| formula | symmetry | case | functional | remark | result |
|---|---|---|---|---|---|
| Pb2TiSnO6 | No. 123 | - | SevenNet-l3i5 (machine-learned potential) | - | average volume per atom 13 Å^3/atom |
| PbBi2TiO6 | No. 146 | biaxial ε∥ = -1%, (0001) plane | LDA | - | calculated smallest direct gap 2.284 eV |
| cubic Laves phase ErAl2 | - | - | PBEsol | doubtful | formation energy from the elements -0.5 eV/atom |
| Ag4In | P-6m2 | +3.6% biaxial strain in the (0001) plane | PBEsol | - | density of states within about 0.2 eV of the Fermi energy 0.265 states/eV per atom; strain energy 18.99 meV/atom; mean in-plane stress (negative in compression) 4.367 GPa |
| SnS | - | sheet, on the lattice of SnSe | PBEsol | - | avg. NN distance rNN 2.548 Å; separation of the outermost nuclei along the surface normal 2.723 Å; mean distance between the sulfur site and the 5 closest atoms 2.918 Å |
| CdCuO2 | No. 156 | - | PBE | - | formation energy from the elements -0.6 eV/atom |
| FeCo2Ni3 | C2/m | - | PBEsol | - | average volume per atom 11 Å^3/atom |
| Pd3Li | Pm-3m | - | PBE | - | D_calc 9.279 g cm⁻³; avg. NN distance rNN 2.743 Å; length of lattice vector a 3.879 Å; mean distance between the lithium site and the 12 closest atoms 2.743 Å |
| GaAl3As4 | No. 38 | - | PBE | - | average volume per atom 24 Å^3/atom |
| ZnSe | - | +1% uniaxial deformation along [111] | MACE-MPA-0 (machine-learned potential) | - | strain energy 0.681 meV/atom; uniaxial stress σ (positive in tension) 0.919 GPa |
| MnPbO3 | R3m | on the lattice of MnSnO3 | PBE | - | largest local magnetic moment (spin contribution) 2.690 μB |
| TaWTi2Si4 | Pmm2 | +2% biaxial strain in the (100) plane | PBEsol | - | density of states within about 0.2 eV of the Fermi energy 0.505 states/eV per atom; strain energy 8.292 meV/atom; mean in-plane stress (negative in compression) 3.941 GPa |